{"formula": "BaZn₂Si₂O₇", "sg": "Cmcm", "case": "(110) surface", "xc": "band alignment (HSE06, as a correction to r2SCAN)", "remark": "about 1.3 eV less on a face of like energy", "barrier for holes from InP by HSE06 [eV]": 2.37}
{"formula": "La3InBr3", "sg": "Pm-3m", "xc": "r2SCAN+rVV10", "bulk modulus [GPa]": 44}
{"formula": "3C-SiC", "sg": "F-43m", "case": "Mn on Si's site", "xc": "r2SCAN, against HSE06's band edges", "defect's donor level, below the conduction-band bottom [eV]": 0.68, "defect's acceptor level, above the valence-band top [eV]": 2.01, "defect's deepest level, from the nearer band edge [eV]": 0.68, "peak of the defect's emission [eV]": 1.24, "defect's classical barrier to capture [eV]": 1.25}
{"formula": "Pd₈In₂Te", "sg": "P4/mmm", "xc": "DFT-r2SCAN", "density [g/cm³]": 10.79, "energy above competing phases [meV/atom]": -7, "cohesive energy [eV/atom]": 4.09, "states at Fermi level [per eV per atom]": 0.27}
{"formula": "6H-BaFeO3", "sg": "P63/mmc", "xc": "a learned potential, on slabs that it relaxed and DFT didn't", "mean surface energy of the equilibrium shape, from slabs that a learned potential relaxed and DFT didn't [J/m²]": 1.09, "share of the equilibrium shape on its main form of face, from slabs that a learned potential relaxed and DFT didn't [%]": 42, "flatness of the equilibrium shape, from slabs that a learned potential relaxed and DFT didn't": 1, "elongation of the equilibrium shape, from slabs that a learned potential relaxed and DFT didn't": 1.1, "sphericity of the equilibrium shape, from slabs that a learned potential relaxed and DFT didn't": 0.96}
{"formula": "ordered Mg₀.₅Hg₀.₅Se", "sg": "Pmn2₁", "xc": "r2SCAN+rVV10", "bulk modulus [GPa]": 51}
{"formula": "RbClF", "sg": "I4/mmm", "xc": "r2SCAN+rVV10", "volume [Å³ per atom]": 24.0}
{"formula": "Ta₁₆SnC₈As₇", "sg": "P6̄m2", "xc": "DFT-r2SCAN", "shear modulus [GPa]": 130, "Young's modulus [GPa]": 327}
{"formula": "RbBa₂Ta₃O₁₀", "sg": "P4/mmm", "case": "(001) surface", "xc": "band alignment in G0W0 (on r2SCAN's bands)", "ionisation energy by G0W0 at the most stable face [eV]": 6.34, "electron affinity by G0W0 [eV]": 2.41}
{"formula": "Sr3GeO", "sg": "Pnma", "xc": "a search for surface states (r2SCAN)", "computed reach of empty surface states into the gap [eV]": 0.47, "computed reach of filled surface states into the gap [eV]": 0.00, "computed part of the gap that surface states fill [eV]": 0.47}
{"formula": "KLi₂As", "sg": "Pmmn", "xc": "an optimally tuned hybrid (PBE-based)", "tuned share of exact exchange at short range [%]": 35.2, "spread of the Wannier function that it's tuned on [Å²]": 3.30}
{"formula": "AgZr15O32", "sg": "P1", "xc": "DFT-r2SCAN", "formation energy [eV per atom]": -3.44}
{"formula": "ordered Mg₀.₂Cd₀.₈S", "sg": "I4̄", "xc": "DFT-r2SCAN", "density [g/cm³]": 4.25, "energy above competing phases [meV/atom]": 8, "cohesive energy [eV/atom]": 3.05}
{"formula": "Cs2TiW3O12", "sg": "R-3m", "xc": "DFT-r2SCAN", "formation energy [eV per atom]": -2.56}
{"formula": "HfNi3Si2", "sg": "C2/m", "case": "(11-3) surface", "xc": "DFT-r2SCAN", "remark": "on (11−3), with the saddle 0.87 eV below the gas", "barrier to splitting gaseous H2S in r2SCAN [eV]": 0.00}
{"formula": "Zr2Fe3Si", "sg": "P63/mmc", "case": "(0001) surface, slab: large", "xc": "learned potential, on a structure that it relaxed and DFT didn't", "adsorption energy of F by a learned potential, on a structure that it relaxed and DFT didn't [eV]": -2.33}
{"formula": "GaTaO4", "sg": "C2/m", "xc": "DFT-r2SCAN", "shear modulus [GPa]": 71, "Young's modulus [GPa]": 191}
{"formula": "CdI2-type HfS₂", "xc": "r2SCAN+rVV10", "computed least direct gap [eV]": 2.19}
{"formula": "BaPt2Sb2", "sg": "C2/m", "xc": "DFT-r2SCAN", "net magnetic moment [μB per atom]": 0.00}
{"formula": "Cd3O2S", "sg": "Cc", "xc": "DFT-r2SCAN", "density [g/cm³]": 5.91, "energy above competing phases [meV/atom]": 88, "cohesive energy [eV/atom]": 2.99}
{"formula": "Ba₂₄Hf₅VO₃₆", "sg": "P1̄", "xc": "DFT-r2SCAN", "remark": "the magnetic order is undecided", "largest atomic moment [μB]": 0.77, "magnetisation [T]": 0.01, "lead of parallel spins over the best other order [meV per magnetic atom]": 0.0}
{"formula": "La₃SbO₇", "sg": "Cmcm", "xc": "DFT-r2SCAN", "density [g/cm³]": 6.53, "energy above competing phases [meV/atom]": -77, "cohesive energy [eV/atom]": 6.27}
{"formula": "LaZnPO", "sg": "P4/nmm", "xc": "r2SCAN+rVV10", "density [g/cm³]": 5.84, "energy above competing phases [meV/atom]": -114, "cohesive energy [eV/atom]": 5.18}
{"formula": "Zr₃AlC₄", "sg": "Pm3̄m", "xc": "DFT-r2SCAN", "volume [Å³ per atom]": 12.5}
{"formula": "PrMnO₄", "sg": "P2₁/c", "xc": "DFT-HSE06", "remark": "4f levels left out", "computed band gap [eV]": 2.97}
{"formula": "Bi2SbTe2", "sg": "C2/m", "xc": "DFT-HSE06", "computed least direct gap [eV]": 0.29}
{"formula": "ScZr₂NbC₄", "sg": "Cmmm", "xc": "DFT-r2SCAN", "bulk modulus [GPa]": 232}
{"formula": "CdVO₃Cl", "sg": "Pnma", "case": "(010) surface, against: InP", "xc": "r2SCAN+rVV10", "remark": "about 0.3 eV more on a face of like energy", "semilocal ionisation energy [eV]": 7.87, "semilocal electron affinity [eV]": 4.93}
{"formula": "Sr₇PbCu₈O₁₆", "sg": "I4/mmm", "xc": "r2SCAN+U", "formation energy [eV per atom]": -1.85}
{"formula": "CrAu₄", "sg": "I4/m", "case": "(121) surface", "xc": "BEEF-vdW, on RPBE's structures", "adsorption energy of H by BEEF-vdW [eV]": 0.63, "adsorption energy of N by BEEF-vdW [eV]": 0.61, "adsorption energy of H less that of N by BEEF-vdW [eV]": 0.02}
{"formula": "LiTiIrAl", "sg": "F4̄3m", "case": "(111) surface", "xc": "DFT-r2SCAN", "surface energy [J/m²]": 1.60}
{"formula": "ZrTa9Si6N2", "sg": "Amm2", "case": "no spin", "xc": "DFT-r2SCAN", "density [g/cm³]": 12.18, "cohesive energy [eV/atom]": 7.19, "states at Fermi level [per eV per atom]": 0.376}